We ran HSE06-D3(BJ)//r2SCAN+rVV10 on the reaction MoCp2H2 → MoH(C5H5)2* + H* (MoCp2H2 = bis(cyclopentadienyl)dihydridomolybdenum) on amorphous HfO2 with 6.7 OH per nm² (1.19 nm² cell) (remark: not checked against measurements; one patch of a glass that a learned potential made) and found that its reaction energy to the adsorbed products, relative to the separated reactants is 0.09 eV.